formula & space group & system & theory & softest optical mode frequency at q = 0 (negative if unstable) [cm-1] \\
\hline
orthorhombic MgAs$_2$O$_5$ & Cmcm, #63 & - & MACE-MPA-0 (machine-learned potential) & -163.9 \\
orthorhombic TiSi & Cmmm, #65 & [001] axis strained uniaxially by +1% & PET-OMat-S (machine-learned potential) & 140.9 \\
tetragonal rutile SnO$_2$ & - & (001) biaxial strain, ε = +1% & DFT-PBE & 117.3 \\
trigonal Al$_5$Cu & P$\bar{3}$m1, #164 & [0001] axis strained uniaxially by -1.5% & EAM (force field) & 26.47 \\
tetragonal BiCdBaF & P4/nmm, #129 & +2% uniaxial deformation along [001], cell otherwise fixed & PET-MAD-S 1.6 (machine-learned potential) & 42.28 \\
monoclinic SnGe$_3$Si$_2$N$_8$ & Pm, #6 & - & PET-OMAD-S (machine-learned potential) & 93.36 \\
monoclinic MoTiZrSi$_6$ & P2, #3 & - & MACE-MPA-0 (machine-learned potential) & 148.1 \\
trigonal WNbTaC$_3$ & P3m1, #156 & - & PET-OMat-S (machine-learned potential) & 64.35 \\